{"formula": "ordered Hg0.5Zn0.5S0.5Te0.5", "sg": "I212121", "xc": "r²SCAN+SOC", "remark": "doubtful: it includes the strain energy of another functional's geometry", "ΔEf [eV per atom]": -0.47}
{"formula": "CuPd2Mg", "sg": "Fm-3m", "xc": "HSE06", "volume [Å³ per atom]": 14.4}
{"formula": "NbTiGe2Si2", "sg": "C2", "xc": "MS-B86bl", "volume [Å³ per atom]": 15.1}
{"formula": "ordered Ga0.8Al0.2As", "sg": "Imm2", "xc": "r²SCAN+D3(BJ)", "volume [Å³ per atom]": 22.5}
{"formula": "AuRhSr2N", "sg": "P4/mmm", "xc": "PBEsol", "wavenumber of the lowest-lying optical phonon at the Brillouin zone centre (negative if imaginary) [cm-1]": 33.41, "ρab (phonon-limited, 300 K) [μΩ·cm]": 20.40, "c-axis electron-phonon resistivity at 300 K [μΩ·cm]": 3.239, "electron-phonon coupling strength λ": 0.172, "electron mean free path λ (300 K) [nm]": 18.99}
{"formula": "Zr2Hf2P", "sg": "P-3m1", "xc": "SevenNet-l3i5 (machine-learned potential)", "volume [Å³ per atom]": 22.0}
{"formula": "SnGa2Ni2", "sg": "P-3m1", "xc": "r²SCAN", "near-Fermi-level density of states (DOS, window half-width ≈ 0.2 eV) [states/eV per atom]": 0.252, "orientationally averaged unscreened plasma frequency [eV]": 5.192, "intraband plasma frequency ωp (E ∥ ab) [eV]": 5.569, "c-axis unscreened plasma energy [eV]": 4.341, "direction-averaged resistivity scaling figure of merit (ρ0λ) [10⁻¹⁶ Ω m²]": 14.66, "ρλ figure of merit for basal-plane transport [10⁻¹⁶ Ω m²]": 12.95}
{"formula": "ordered Mg0.75Hg0.25Se", "sg": "P-43m", "case": "on the lattice of Mg3HgS4", "xc": "HSE06", "theoretical energy gap [eV]": 2.75}
{"formula": "Al2Ag2La", "sg": "I4/mmm", "xc": "PBEsol+SOC", "wavenumber of the lowest-lying optical phonon at the Brillouin zone centre (negative if imaginary) [cm-1]": 58.41}
{"formula": "CdNaKS2", "sg": "P2/c", "xc": "DSH+SOC", "theoretical Eg^dir [eV]": 3.943}
{"formula": "BaCdOS", "sg": "P63mc", "xc": "DD-RSH-CAM", "theoretical energy gap [eV]": 3.68}
{"formula": "IrV2C", "sg": "R-3m", "xc": "LDA", "near-Fermi-level density of states (DOS, window half-width ≈ 0.2 eV) [states/eV per atom]": 0.732, "average Fermi velocity [10⁵ m/s]": 3.540}
{"formula": "ordered BeS0.5Se0.5", "sg": "I-42d", "xc": "r²SCAN+D3(BJ)", "remark": "doubtful", "average electron effective mass [m₀]": 0.35}
{"formula": "Sn3SbO4F3", "sg": "R3", "xc": "r²SCAN", "volume [Å³ per atom]": 17.9}
{"formula": "ScZnGa5", "sg": "P4/mmm", "xc": "PBEsol", "near-Fermi-level density of states (DOS, window half-width ≈ 0.2 eV) [states/eV per atom]": 0.331}
{"formula": "MnMo3", "sg": "Cmmm", "xc": "LDA", "net magnetization [μB/atom]": 0.41}